First-principles data

ScGaN2 [P2/m] by DFT (PBEsol) => enthalpy of formation -1.07 eV atom⁻¹
rhombohedral MgYScHfO<sub>6</sub> [R3] by RPA@r²SCAN => enthalpy of formation -3.63 eV atom⁻¹
monoclinic KRbLaBiSe<sub>4</sub> [P2/m] by DFT (PBEsol) => enthalpy of formation -1.28 eV atom⁻¹
monoclinic cesium hydrogen sulfide (CsHS) [P2<sub>1</sub>/m] by DFT (PBEsol) => enthalpy of formation -0.82 eV atom⁻¹; vs measured: CsHS (Pm-3m): formation enthalpy = -263.2 kJ/mol, or -0.9093 eV/atom
MgPb2SSe2 [P-3m1] by DFT-LDA => enthalpy of formation -0.86 eV atom⁻¹
SrCaPtAu [F-43m] by r2SCAN meta-GGA => enthalpy of formation -0.82 eV atom⁻¹
BaPdLiGa [R3m] by DFT (PBEsol) => enthalpy of formation -0.50 eV atom⁻¹
hexagonal Mo<sub>4</sub>InGeC<sub>2</sub> [P-6m2] by r²SCAN+SOC => enthalpy of formation -0.08 eV atom⁻¹
cubic TiAuZnAl [F-43m] by SevenNet-l3i5 (machine-learned potential) => enthalpy of formation -0.35 eV atom⁻¹
monoclinic HfZr<sub>2</sub>N<sub>4</sub> [Cm] by DFT-LDA (remark: doubtful: it includes the strain energy of another functional's geometry) => enthalpy of formation -1.93 eV atom⁻¹
hexagonal NaZnAs [P6<sub>3</sub>mc] by PET-OMat-S (machine-learned potential) => enthalpy of formation -0.37 eV atom⁻¹
monoclinic Cs<sub>3</sub>BS<sub>2</sub>O [Pm] by r²SCAN+D3(BJ) => enthalpy of formation -1.53 eV atom⁻¹
hexagonal Zr<sub>3</sub>C<sub>2</sub>Si [P6<sub>3</sub>/mmc] by DFT (PBEsol) => enthalpy of formation -0.91 eV atom⁻¹
monoclinic Ca<sub>2</sub>Au<sub>3</sub>Ga [Cm] by DFT (PBEsol) => enthalpy of formation -0.71 eV atom⁻¹
rhombohedral LiFeF<sub>6</sub> [R-3] by HSE06 hybrid DFT => enthalpy of formation -2.11 eV atom⁻¹
monoclinic BiSbTe<sub>3</sub> [Cm] by rVV10 => enthalpy of formation -0.15 eV atom⁻¹
Co2SnGe2 [P-3m1] by DFT (PBEsol) => enthalpy of formation -0.11 eV atom⁻¹
rhombohedral ordered In<sub>0.75</sub>Al<sub>0.25</sub>P<sub>0.75</sub>Sb<sub>0.25</sub> [R3m] by DFT (PBEsol) => enthalpy of formation -0.20 eV atom⁻¹
cubic TiAuCuZn [F-43m] by r²SCAN+SOC => enthalpy of formation -0.31 eV atom⁻¹
orthorhombic lanthanum sesquiselenide (La<sub>2</sub>Se<sub>3</sub>) [Fddd] by DFT (PBEsol) => enthalpy of formation -1.92 eV atom⁻¹; vs measured: La2Se3 (I-43d): formation enthalpy = -933.5 kJ/mol
HgCd2Se3 [Cc] by DFT-LDA (remark: doubtful: it includes the strain energy of another functional's geometry) => enthalpy of formation -0.41 eV atom⁻¹
monoclinic AsSeCl [P2<sub>1</sub>/m] by r²SCAN+D3(BJ) => enthalpy of formation -0.42 eV atom⁻¹
Hf4Pd [I4/mmm] by DFT (PBEsol) => enthalpy of formation -0.28 eV atom⁻¹
tetragonal Fe<sub>2</sub>CoMn<sub>2</sub>Ni [P4mm] by MACE-MPA-0 (machine-learned potential) => enthalpy of formation 0.03 eV atom⁻¹